We ran HSE06 on r²SCAN geometries on an In atom (bonded to 5 O at 1.99 to 2.41 Å) in amorphous InGaZnO4 with a low mass density of 4.75 g cm⁻³ (melt-quench model no. 2, without defects) (remark: such values missed their lab check, which had only other elements; a learned potential made the glass) and found that its quadrupole coupling C_Q of ¹¹⁵In is -347 MHz.